First-principles data

monoclinic scandium indium aluminum nitride (Sc$_2$InAl$_3$N$_6$) (Pm)
functional: SOGGA
formation energy per atom: -1.23 eV per atom

orthorhombic Y-Ni-Al compound Y$_2$Ni$_2$Al (Immm)
functional: SevenNet-l3i5 (machine-learned potential)
formation energy per atom: -0.57 eV per atom

Na2BF5 (I41/amd)
functional: PET-MAD-S 1.6 (machine-learned potential)
formation energy per atom: -3.10 eV per atom

rhombohedral TaMoCN (R3m)
functional: RPA@r2SCAN
formation energy per atom: -0.50 eV per atom

HfScCoNi (Amm2)
functional: SevenNet-0 (machine-learned potential)
formation energy per atom: -0.45 eV per atom

tetragonal Fe-Co-Sn compound FeCo$_2$Sn$_4$ (I4/mmm)
functional: MACE-MPA-0 (machine-learned potential)
formation energy per atom: 0.18 eV per atom

trigonal chromium gallium oxide (CrGa$_2$O$_4$) (P-3m1)
functional: r2SCAN meta-GGA
remark: doubtful: it includes the strain energy of another functional's geometry
formation energy per atom: -1.95 eV per atom

trigonal TaTi$_2$C$_2$N (P3m1)
functional: SCAN
formation energy per atom: -1.17 eV per atom